crystal	system	functional	remark	result
Ru(0001)-(2×2)-O (0.25 ML, hcp sites)	reaction Hf(MeCp)2Me(OMe) → Hf(MeCp)2Me* + OMe* (Hf(MeCp)2Me(OMe) = methoxo(methyl)bis(methylcyclopentadienyl)hafnium), 1.01 nm² surface unit cell	rev-vdW-DF2//r²SCAN+rVV10	r2SCAN+rVV10 missed its lab check on barriers; a lower path may exist; crowded by its periodic images	Ea from the adsorbed state 0.62 eV; saddle-point energy relative to the isolated reactants -0.69 eV
TiN(111), with a full layer of O in the places of the next N, and H on one O in three, carrying the product of O-H* + Ru(EtCp)2 → O-Ru(EtCp)* + EtCpH	H2 adsorbed, 0.93 nm² slab cell, gas phase at 10 Pa	transition-state theory on rev-vdW-DF2//r²SCAN+rVV10	not checked against measurements; the precursor's own reaction is doubtful; the reference surface relaxed to a lower form	log10 θ_mol,eq (fractional, non-reactive) at 250 °C -7.2
W(110), with half a layer of O in threefold hollows (2×1)	tetrakis(dimethylamido)hafnium adsorbed on a full inhibitor layer of butanethiol (bound by BuSH → C4H9S* + ½ H2; 5.3 per nm²), less one molecule per cell,, 1.70 nm² cell, gas at 10 Pa	transition-state theory on rev-vdW-DF2//r²SCAN+rVV10	not checked against measurements; the reference layer relaxed to a lower form; with estimated vibrations	log10 θ_mol,eq (fractional, non-reactive) at 250 °C -11.0
amorphous SiO2 with 4.1 OH per nm²	reaction O-[C3H9Si]* + NiCp2 → O-Ni(C5H5)* + [C3H9Si]C5H5 (NiCp2 = bis(cyclopentadienyl)nickel) at a full inhibitor layer of (dimethylamino)trimethylsilane (bound by SiMe3(NMe2) + H* → SiC3H9* + C2H7N; 2.8 per nm²), less one molecule per cell,, 1.45 nm² cell	r²SCAN+rVV10	not checked against measurements; one patch of a glass that a learned potential made; the slab has a lower form	reaction energy to the adsorbed products, relative to the separated reactants 1.68 eV
chlorinated monoclinic HfO2(-111), with 2.3 terminal Cl and 6.9 bridging Cl per nm²	reaction Cl* + MoO2Cl2 → MoO2Cl3* (bound by one of its O in the place of that Cl), 1.31 nm² cell	r²SCAN+rVV10	includes the strain of a crowded layer	dTS(Mo–Cl) of the bond formed in the reaction 2.75 Å; dTS(O–Hf) of the bond formed in the reaction 2.85 Å; Cl–Hf separation at the saddle point for the bond that breaks 2.62 Å; lower bound for the imaginary normal-mode frequency of the first-order saddle point 64 cm^-1; zero-point vibrational energy (ZPVE) correction to the transition-state energy vs separated reactants 0.02 eV
bare Co(0001)	reaction Mo(NtBu)2(NMe2)2 → C12H29MoN4* + H* (by C-H scission; Mo(NtBu)2(NMe2)2 = bis(tert-butylimido)bis(dimethylamido)molybdenum), 1.47 nm² cell	r²SCAN+rVV10	-	qB(reacting Co, TS) from Bader charge analysis 0.07 e; qB(reacting C, TS) from Bader charge analysis 0.21 e; qB(reacting H, TS) from Bader charge analysis -0.11 e
bare Cu(111)	reaction Ru(EtCp)2 → C14H17Ru* + H* (by C-H scission; Ru(EtCp)2 = bis(ethylcyclopentadienyl)ruthenium) at a full inhibitor layer of imidazole (bound by imidazole → C3H3N2* + ½ H2; 6.1 per nm²), less one molecule per cell,, 1.48 nm² cell	r²SCAN+rVV10	not checked against measurements	saddle-point energy relative to the isolated reactants 1.44 eV; Ea from the adsorbed state 2.23 eV; ΔE‡ shift of the TS level by the inhibitor (inhibited − uninhibited, best site on each) 1.48 eV; reaction energy to the adsorbed products, relative to the separated reactants 0.36 eV
amorphous TiO2 carrying chemisorbed O-Mo(PhEt)(PhEt·H)* (from Mo(PhEt)2 + O-H*, H added to one PhEt), 4.1 OH per nm²	reaction Mo(PhEt)(PhEt·H)* + H2 → MoH(PhEt)* + PhEt·H2, 1.46 nm² slab cell, gas phase at 10 Pa	transition-state theory on r²SCAN+rVV10	not checked against measurements; one patch of a glass that a learned potential made; other bonds change too; the precursor's own reaction is doubtful	kB T² d ln k_des/dT for the gaseous product at 250 °C 0.79 eV; log10 of the prefactor of desorption of the gaseous product in s⁻¹ at 250 °C 19.1; common logarithm of k_des in s⁻¹ for the volatile product at 250 °C 11.4